Crystal  System  Method  Remark  Lower estimate of log10 of the relative uptake rate, Co(0001) vs. SiOCH, at T = 150 °C  log10(uptake rate on Co(0001) / uptake rate on SiOCH) at 150 °C, upper limit
clean Co(0001) vs. SiOCH modelled as methylated a-SiO2 with 2.8 Si-CH3/nm² and 1.4 OH/nm²  initial uptake of bis(ethylcyclopentadienyl)ruthenium after the inhibitor butanal (100 Pa; a full layer wherever it stays), at 10 Pa precursor  transition-state theory on optB88-vdW//r2SCAN+rVV10 (no better than guessing on published processes)  r2SCAN+rVV10 missed its lab check on sticking probabilities; first steps on ideal surfaces, not a film's selectivity; one patch of a glass that a learned potential made; the limits are for a further step that takes 1 s or no time; the slab may have a lower form; this approach missed its lab check on selectivity; uptake on Co(0001) is rough; uptake on SiOCH may be too high  -33.5  -29.8